{"formula": "isolated Pt adatom at the A-type step (square microfacet) of Pd(111)", "xc": "transition-state theory on PBEsol", "remark": "the same calculation in r2SCAN+rVV10 missed its lab check on barriers; the adatom is metastable, as it's lower once it enters or rearranges the surface; only a scale, as the barrier is under 3 kT", "terrace site-to-site jump frequency per path at 400 °C [s⁻¹]": 1.2e+11}
{"formula": "isolated Sb adatom at the A-type step (square microfacet) of Ir(111)", "xc": "transition-state theory on PBEsol with r2SCAN+rVV10's prefactor", "remark": "the same calculation in r2SCAN+rVV10 missed its lab check on barriers", "terrace site-to-site jump frequency per path at 25 °C [s⁻¹]": 8.6e+06, "terrace site-to-site jump frequency per path at 100 °C [s⁻¹]": 1.1e+08, "terrace site-to-site jump frequency per path at 250 °C [s⁻¹]": 1.8e+09, "terrace site-to-site jump frequency per path at 400 °C [s⁻¹]": 9e+09}
{"formula": "a single Cr adatom at an A step (with a square microfacet) of Al(111)", "xc": "transition-state theory on r2SCAN+rVV10", "remark": "this method missed its lab check on barriers; only a scale, as the barrier is under 3 kT", "terrace site-to-site jump frequency per path at 25 °C [s⁻¹]": 1.2e+12, "terrace site-to-site jump frequency per path at 100 °C [s⁻¹]": 1.3e+12, "terrace site-to-site jump frequency per path at 250 °C [s⁻¹]": 1.5e+12, "terrace site-to-site jump frequency per path at 400 °C [s⁻¹]": 1.6e+12}